Simulation summary

formula, space group, theory, theoretical band gap [eV]
TiRuAs, P-62m, r²SCAN, 0.00